First-principles data

ruthenium metal, (0001) surface plane by PET-MAD → adsorption energy of intact H2 from a machine-learned potential, with geometries optimized by the same potential -0.24 eV